{"compound": "IGZO (InGaZnO4)", "space_group": "No. 10", "system": "Li-on-Zn substitution paired with a W-on-In substitution (Li_Zn–W_In), Ga and Zn ordered in rows, charge +1, spin 1/2, on the In site with 6 O at a mean 2.19 Å, about C1 symmetry, nucleus: W with 6 O at 1.85 to 2.08 Å, part of the defect and with the most spin", "method": "DD-PBE0 on HSE06 geometries", "remark": "transition-metal guests' couplings missed their lab check; sensitive to the k-mesh; the orbital term is left out, and may be large; the isotropic part lacks core polarization", "¹⁸³W anisotropic HFCC (A∥ − A_iso)/2 [MHz]": -33.9}